{"formula": "α-cristobalite SiO2(101) with a single-silanol density of 4.9 nm⁻²", "case": "band of the O-O stretch of OH bonded to Hf and O (one mode per cell) at the reacting site after the step O-HfCl3* + H2O2 → O-HfCl2(OOH)* + HCl (earlier: HfCl4 binds at O-H and loses Cl as HCl), supercell cross-section 1.6 nm²", "xc": "rev-vdW-DF2", "remark": "such values missed their lab check in r2SCAN+rVV10; the product may have lower forms", "harmonic frequency [cm^-1]": 851}